[ωB97M-V/SMD//B3LYP-D4 with no outer waters] aqueous [CuF4]²⁻, square planar, doublet: WBI(Cu–F) = 0.21